Task: estimate the r²SCAN result for In4GaP4Bi (space group R3m) (-2% biaxial strain in the (0001) plane).
Answer: strain normal to the (0001) plane 1.543 %